We ran B3LYP-D4/C-PCM on the transition state in the aqueous cleavage of the Si-O bond of Si(OSiH3)2(CH3)-OSiH3 (a cluster model of a low-k organosilicate) by water (helped by HF) (3 further explicit waters, etchant at 1 mol/L, direct path with no adduct; at this point: Si-O forms, Si-O breaks and 5 H transfers) and found that its Si(central)–O(leaving) bond length is 1.871 angstrom, its imaginary frequency magnitude is 457 cm-1, its forming Si–O bond distance is 1.899 angstrom and its angle between the forming bond and the leaving-group bond is 177 deg.
When interstitial N at the Σ9(221)[1-10] STGB in CsCl-type NiAl (1.35 solute atoms/nm²) is calculated with DFT-r2SCAN (remark: not checked against measurements; a lower structure may exist), the segregation energy relative to the equivalent site in bulk NiAl (negative if bound), most stable site is -1.35 eV.
We ran PBEsol (partly with r2SCAN force constants) + T-matrix and Boltzmann transport on the boron monovacancy (V_B) in cubic BAs [F-43m, No. 216] (charge state -3, free-carrier scattering neglected, defect concentration 1 × 10²⁰ cm⁻³) (remark: the same calculation in r2SCAN missed its lab check on dopants that give free carriers; from a small supercell, whose images affect the defect strongly; a lower structure may have been missed; this charge state may not be the stable one) and found that its thermal conductivity (lattice part, 200 K) is 154 W/m-K, its thermal conductivity (lattice part, 400 K) is 90.6 W/m-K and its thermal conductivity (lattice part, 600 K) is 70.8 W/m-K.
We ran r2SCAN-D4//ωB97X-D3(BJ) on the gas-phase dissociative ionization e⁻ + guan → (CH3)2CHNCNCH(CH3)2⁺ + NMe2 + 2 e⁻ (parent molecule: the neutral radical of the N,N'-diisopropyl-2-dimethylamidoguanidinato ligand) (remark: not checked against measurements) and found that its thermochemical threshold Eth(0 K) is 8.75 eV.
When the etch step (*Si)SiH(OH)2 + HCl(g) → *SiH + SiHCl(OH)2(g) (HCl breaking the last Si-Si back bond) on H-terminated Si(111) (one H per surface Si atom) (1.15 nm² supercell) is calculated with r2SCAN+rVV10 (remark: this method missed its lab check on barriers), the activation energy from the adsorbed state is 1.20 eV, the transition-state energy relative to the separated reactants is 0.90 eV and the energy barrier for the back reaction from the adsorbed product complex is 2.01 eV.
We ran DFT-r2SCAN on an O atom (bonded to 1 In, 1 Ga and 1 Zn; 2.99 Å from the defect) at interstitial H (charge -1; as a hydroxyl; nearest metals Ga at 2.4 Å, In at 2.6 Å, In at 2.8 Å, Ga at 2.8 Å and In at 2.8 Å) in a-InGaZnO4 (low density, 5.53 g/cc) (remark: not checked against measurements; a learned potential made the glass; the structure isn't a minimum in HSE06; metals trap two of the electrons, and in HSE06 such forms are almost never as stable as charge +1; includes a lasting rearrangement of the glass; without the cell's charged background, about 0.2 eV higher per unit of positive charge; with the core hole its sign may differ) and found that its initial-state O 1s core-level shift (CLS) from the mean O binding energy in the defect-free film is 0.26 eV and its O 1s BE shift (initial state only, same atom, defective minus pristine) is 0.22 eV.
When a Ga vacancy near the interface of Al2O3 on GaN(0001) (6.1 Å into the GaN from interface 1 (Ga-face (0001) GaN against Al2O3), site bonded to 4 N) is calculated with DFT-HSE06 (remark: one site in one model; a broken-symmetry spin state; this method missed its lab check), the defect effective U parameter centered on charge state 0 is 0.69 eV.
We ran one-shot HSE06 on r2SCAN+rVV10 orbitals and geometries on a freestanding (0001)-oriented α-Ga2O3 (corundum structure, R-3c) film 8 cation layers thick (bare slab, Miller indices for a 5.0 × 5.0 × 13.4 Å cell) (remark: not checked against measurements; the k-mesh can miss a band edge) and found that its bulk-referenced electron affinity (average of the two surfaces) is 3.39 eV.
We ran r2SCAN+rVV10 on isolated Cr atom on a suspended pristine GaSe monolayer (relaxed adsorption geometry) and found that its Bader partial charge of chromium is 0.82 e, its Hirshfeld-partitioned spin magnetization on Cr is 3.72 μB, its total magnetisation is 4 μB, its minimum Cr–Ga separation is 2.41 angstrom and its minimum Cr–Se separation is 2.41 angstrom.
We ran r2SCAN+rVV10 on the otherwise clean, siloxane-terminated (0001) surface of α-quartz SiO2 at an adsorbed HBr coverage of 4.9 nm⁻² (surface unit cell of 1.44 nm²) (remark: a rebuilt layer, which a real surface needn't reach; from a provisional projection) and found that its mean ICOHP per Br-Si bond, added Br with 1 Si neighbors is -6.70 eV and its ICOBI_avg (Br–Si) for added Br with 1 Br–Si bonds is 0.85.
When N at the (10-11)[1-210] symmetric tilt grain boundary in hcp Ru (interstitial occupancy, solute areal density of 2.53×10¹⁴ cm⁻²) is calculated with PBEsol + Landauer transport (remark: the same calculation in r2SCAN missed its lab check on pure metals' clean boundaries), the excess specific resistance relative to the clean boundary is 0.179 fΩ m², the resistance-area product is 0.463 fΩ m², the mean electron reflectance is 42.8 % and the Landauer conductance per unit area is 0.9244 ×10¹⁵ S/m².
When the reaction PhEt* + O* → cyclo[C(CHCH3)CHCHCHCHCH]* + OH* on Mo(321) (PhEt: ethylbenzene) is calculated with r2SCAN+rVV10//rev-vdW-DF2 (remark: the same calculation in rev-vdW-DF2 missed its lab check), the ΔE‡ from the separately adsorbed reactants is 1.19 eV.